Task: estimate the HISS result for the point defect Co_Ti in rutile (TiO2) (net spin 3 μB at charge +2 and 2 μB at charge +1) (remark: the same atoms are lower as another defect; one charge is never the lowest (negative U); depends on the cell's size; from an extrapolated curve; such barriers missed their lab check, and real ones can be far lower).
Answer: classical barrier for electron capture at charge state +2 (configuration-coordinate diagram) 0.90 eV and Marcus activation energy for electron capture by the defect in charge state +2 0.52 eV